Computed values

AM05 run on In1 Ir1 Mn2 [F-43m] (remark: not the ground state) finished: magnetization M = 1.82 μ_B/atom
r2SCAN meta-GGA run on Hg2 Pb2 S3 Se1 [R-3m] finished: volume per atom = 24.2 Å³/atom
r2SCAN meta-GGA run on Hg1 Na2 S2 Se2 Si1 [C2] finished: volume per atom = 24.1 Å³/atom
RPA@r2SCAN run on Al2 C1 O1 [P-4m2] finished: formation energy from the elements = -1.50 eV atom⁻¹
r2SCAN+rVV10 run on Al1 Ni2 W1 [P4/mmm] finished: volume per atom = 12.3 Å³/atom
DFT-LDA run on N6 Ta3 Ti1 V2 [P-6] finished: volume per atom = 10.1 Å³/atom
optPBE-vdW run on Hf3 Te2 [I4/mmm] finished: formation energy from the elements = -0.58 eV atom⁻¹
HSEsol run on RbCrF6 [R-3], -3.6% biaxial strain in the (0001) plane, other dimensions held (remark: without LO-TO splitting) finished: highest phonon wavenumber at q = 0 (without LO–TO splitting) = 703 1/cm
HSE06 hybrid DFT run on V4InGa [C2/m] finished: volume per atom = 14.7 Å³/atom
WC run on Hf1 Rh2 Ta1 [P-1] finished: density of states within about 0.4 eV of the Fermi energy = 0.670 states/eV per atom
AM05 run on Rh4Sn3Pb5 [P-43m], +2.4% uniaxial strain along [110] finished: volume per atom = 22.7 Å³/atom
SOGGA run on Cd2 Zn3 [P-3m1] finished: density of states within about 0.2 eV of the Fermi energy = 0.220 states/eV per atom
PET-OMat-S+D3(BJ) (machine-learned potential) run on Al1 P1 S3 Se1 [P1], +0.8% equibiaxial strain in (001) finished: strain energy Es = 0.138 meV per atom, average of the two in-plane principal stresses (tension taken as positive) = 0.103 GPa
r2SCAN+rVV10 run on Mg2LaNbO6 [I4/m] finished: formation energy from the elements = -2.63 eV atom⁻¹
r2SCAN meta-GGA run on Rb2NaInBr4 [P2/m] (remark: doubtful) finished: hole conductivity effective mass (directional harmonic mean) = 1.416 m₀
DFT (PBEsol) run on Sb1 Sc2 Se1 [R-3m] finished: volume per atom = 22.0 Å³/atom
DFT-LDA run on SnTaNbS6 [Cm] (remark: doubtful: it includes the strain energy of another functional's geometry) finished: formation energy from the elements = -0.76 eV atom⁻¹
r2SCAN meta-GGA run on Cs3SO4Br [P-43m] finished: calculated bandgap energy = 4.02 eV
r2SCAN+D3(BJ)-ATM run on Al2 As4 Ba2 Mg1 [C2/m] finished: calculated bandgap energy = 0.62 eV
r2SCAN meta-GGA run on Hf2 Pt9 Ti1 [P-3m1], -0.75% equibiaxial strain in (0001) finished: cell parameter a = 5.588 angstrom, c lattice constant = 6.925 angstrom, density = 19.16 g/cc, ⟨dNN⟩ = 2.783 angstrom, shortest Hf–X distance (X in the first shell) = 2.794 angstrom, maximum first-shell Hf–neighbour separation r_max = 2.831 angstrom
AM05+U run on Fe1 O2 Se4 V1 Y2 [C2/m] finished: density of states within about 0.4 eV of the Fermi energy = 0.157 states/eV per atom, spin polarization around the Fermi energy = 71.98 %, largest local spin magnetic moment μ_spin = 3.056 μ_B
DFT-LDA run on Ba1 O6 Te1 W1 [P3] (remark: doubtful: it includes the strain energy of another functional's geometry) finished: formation energy from the elements = -2.37 eV atom⁻¹
r2SCAN meta-GGA run on Cu1 Fe1 N1 [P4/nmm], pressurized to 4 GPa finished: softest optical mode frequency at q = 0 (negative if unstable) = 84.42 1/cm
AM05 run on Al1 Si1 Y1 [Cmcm] finished: formation energy from the elements = -0.46 eV atom⁻¹
HISS run on Hf2 In1 Zn1 [P4/mmm] finished: density of states within about 0.4 eV of the Fermi energy = 0.608 states/eV per atom
rev-vdW-DF2 run on C1 Hf3 N3 W1 [Amm2] (remark: doubtful: it includes the strain energy of another functional's geometry) finished: formation energy from the elements = -1.44 eV atom⁻¹
HSE06 hybrid DFT run on Ca1 F6 Rb2 Zn1 [Fm-3m] finished: calculated bandgap energy = 8.00 eV
r2SCAN meta-GGA run on HfZr3Ge2N2 [P3m1] finished: density = 8.274 g/cc, ⟨dNN⟩ = 2.407 angstrom, cell parameter a = 3.278 angstrom, c lattice constant = 13.49 angstrom, average distance from the Ge site to its 12 nearest neighbors = 3.059 angstrom
DFT (PBEsol) run on Al1 O1 S3 W1 [P-1] (remark: doubtful: the cell and its end members may not have kept one structure) finished: E_mix (ref. WAlO4 and WAlS4, both P21/c) = 180.1 meV per atom
rVV10 run on Ga1 In1 Te3 [Cmc21], ε_[100] = +1.5%, uniaxial (remark: without LO-TO splitting) finished: highest phonon wavenumber at q = 0 (without LO–TO splitting) = 209 1/cm
DFT (PBEsol) run on Br1 La1 O1 [P4/nmm] finished: softest optical mode frequency at q = 0 (negative if unstable) = 93.09 1/cm, lattice thermal conductivity (κxx + κyy + κzz)/3 at 300 K = 4.808 W/m·K, κL perpendicular to c at 300 K = 6.298 W/m·K, c-axis component of the lattice thermal conductivity tensor at 300 K = 1.826 W/m·K, lattice thermal conductivity (κxx + κyy + κzz)/3 at 300 K with one isotope per element = 4.842 W/m·K
GW (G₀W₀@HSE06) run on RbC2N2Br [C2/m], -2.25% biaxial strain in the (001) plane finished: calculated bandgap energy = 8.63 eV